First-principles data

Task: estimate the r2SCAN+rVV10 result for the reaction CH4(g) + H* → CH3* + H2(g) (exchange with a surface group; the two bonds swap partners) at a surface Si atom on H-covered 4H-SiC(11-20) (1.07 nm² cell).
Answer: saddle-point distance R(C···Si) of the bond formed in the reaction 2.26 Å, H···H distance at the TS (bond formation) 0.98 Å, TS bond length of the scissile C-H bond 1.47 Å, TS bond length of the scissile Si-H bond 1.70 Å and saddle-point imaginary-mode frequency (lower bound) 1348 1/cm